DFT results

* TiSnS3Se (#156): LDA DOS within ~0.2 eV of EF 0.407 states/eV per atom
* Ga3Al3As5Sb (Cm): GFN1-xTB (tight binding) (remark: without LO-TO splitting) maximum zone-center phonon frequency (no LO-TO splitting) 369 cm⁻¹
* Ta2NbCN2 (#6), ε_biax = -1.5% in the (100) plane: PBE longest N–X distance (X = first-shell neighbor) 2.194 Å, perpendicular strain ε⊥ along the (100) normal 1.098 %
* Al4C2Ge (R3m), at 8 GPa: LDA unit cell dimension a 3.147 Å, lattice parameter c 31.71 Å, ρ_calc 3.747 g/cc, average nearest-neighbour interatomic distance 2.061 Å, minimum first-shell distance around Ge 2.454 Å, longest Ge–X distance (X = first-shell neighbor) 2.454 Å
* Hf3V2S2Se8 (#156): PBE+D3(BJ) DOS within ~0.4 eV of EF 0.398 states/eV per atom, spin polarization ratio near the Fermi energy 61.52 %, largest atomic spin magnetic moment 1.249 μ_B
* TeSe3 (#123), -0.8% [001] uniaxial strain: r2SCAN cell volume per atom 24.7 Å³ per atom
* Pb4Sn2Sb2O13 (#44): optB88-vdW cell volume per atom 15.1 Å³ per atom
* ordered Hf0.25Zr0.5Ti0.25Se2 (#25): rSCAN DOS within ~0.4 eV of EF 0.330 states/eV per atom, spin polarization ratio near the Fermi energy 38.06 %, largest atomic spin magnetic moment 0.769 μ_B
* B5NP2As2 (#160): PBE formation enthalpy -0.06 eV/atom
* Fe5CdO8 (F-43m): LAK DOS within ~0.4 eV of EF 0.330 states/eV per atom, spin polarization ratio near the Fermi energy -45.21 %, largest atomic spin magnetic moment 4.016 μ_B
* Ta2WC3 (#12), ε_biax = +0.5% in the (001) plane: PET-OMAD-S (machine-learned potential) cell volume per atom 10.8 Å³ per atom
* FeV2NbO8 (#12): PBE (remark: not the ground state) mean bond length between the Fe site and its 6 nearest neighbours 2.040 Å
* TiTaRu2 (#123), pressure: 8 GPa: PBEsol (remark: without LO-TO splitting) maximum zone-center phonon frequency (no LO-TO splitting) 288 cm⁻¹
* TaNbMo2Co8 (P3m1), +2% uniaxial strain along [1-100]: PBEsol average transverse strain -0.519 %
* GeSiO4 (Cmmm), +1% biaxial strain in the (100) plane: PET-MAD-S 1.6+D3(BJ) (machine-learned potential) cell volume per atom 8.6 Å³ per atom
* lithium niobite (LiNbO2), biaxially strained by +2% in the (11-20) plane, cell otherwise fixed: PBEsol hole effective mass (harmonic mean over directions) 0.653 m0, E_strain 7.994 meV per atom, average of the two in-plane principal stresses (tension taken as positive) 7.098 GPa
* GaB3N2As2 (Pmm2): r2SCAN (remark: doubtful: it includes the strain energy of another functional's geometry) formation enthalpy 0.09 eV/atom
* ordered Mg0.5Zn0.5Ga2O4 (#216): PBEsol cell volume per atom 10.4 Å³ per atom
* PbAl2HfO6 (#123), pressure: 2 GPa: PBEsol cell volume per atom 10.0 Å³ per atom
* γ-Si3N4, ε_biax = -0.8% in the (110) plane: r2SCAN+D3(BJ) conduction-band effective mass 0.38 m0 [expt.: Si3N4 (amorphous): electron mass = 0.5 m_e (film, approximate value)]
* HfTi2V2N5 (#166): GFN1-xTB (tight binding) (remark: doubtful: it relaxed to a cell whose proportions differ from the given one's by over 8%) wavenumber of the lowest-lying optical phonon at the Brillouin zone centre (negative if imaginary) 83.38 cm⁻¹
* BN, two-dimensional structure, under an in-plane biaxial strain of -0.75%: Tersoff (force field) E_strain 3.518 meV per atom, mean normal membrane stress (tension positive) -2.832 N/m
* Z phase (NbCrN): PBE wavenumber of the lowest-lying optical phonon at the Brillouin zone centre (negative if imaginary) 135.5 cm⁻¹
* ThPd2H2 (#191), lattice fixed to that of ThNi2H2: MS2 DOS within ~0.2 eV of EF 0.354 states/eV per atom